First-principles data

BEEF-vdW run on MoVAs4 [Cm, No. 8], (010) surface plane, 4.9 Å film (remark: doubtful: it includes the strain energy of another functional's geometry) finished: surface energy = 1.45 J/m²
GGA-PBEsol run on KBaSb [P63/mmc], (11-20) surface, 6.0 Å film finished: surface energy = 0.42 J/m²
MS-B86bl run on In2AsSb [I-42d], (110) surface, 11.2 Å film finished: electron affinity = 3.91 eV
DFT-LDA run on Bi2CaO4 [Fdd2, No. 43], (010) surface plane, 11.9 Å film finished: calculated band gap = 1.96 eV
r²SCAN run on InAu3 [Fm-3m] finished: density of states within about 0.4 eV of the Fermi level = 0.273 states/eV per atom
PET-OMat-S (machine-learned potential) run on Cu4RhTa [F-43m, No. 216], iridium incorporated on the rhodium sublattice, 1 in 4 finished: substitution energy = -0.04 eV
r²SCAN+rVV10 run on Ga2NiBa [Cmcm, No. 63], (001) surface plane, 7.1 Å film (remark: doubtful: it includes the strain energy of another functional's geometry) finished: surface energy = 1.03 J/m²
DFT-LDA run on PtSc6SeS [P-6, No. 174] finished: energy of formation = -1.11 eV per atom